Computed values

AuCu₂Sn (space group Cmmm), at the lattice parameters of Cu₂InSn by LDA (VWN) → density of states within about 0.2 eV of the Fermi energy 0.363 states/eV per atom
La2Ir4GePb3 (space group P-4m2) by TM → density of states within about 0.2 eV of the Fermi energy 0.588 states/eV per atom